DFT-PBEsol gives a neutral boron interstitial defect (Bᵢ) in ZrTi₂N₃ (P3̄m1) (24-atom cell) a largest displacement magnitude among host-lattice atoms of 0.434 Å.